First-principles data

Task: estimate the r2SCAN ΔSCF on r2SCAN+rVV10 geometries result for a surface Ir atom (bonded to 9 Ir, and to N of the adsorbate; 1.2 Å below the adsorbate-free surface's top heavy atom) beside intact adsorbed NH3 on p(2×2)-O/Ir(111) (0.25 ML, fcc hollow) (adsorbate coverage of 0.98 per nm²).
Answer: core-level Ir 4f7/2 binding energy (from the Fermi level, calibrated to one measured line) 60.57 eV, core-level Ir 4f7/2 binding-energy shift (relative to the substrate's own line) -0.24 eV, initial-state part of the Ir 4f7/2 shift (relative to the substrate's own line) -0.37 eV and final-state (screening) part of the Ir 4f7/2 shift (relative to the substrate's own line) 0.13 eV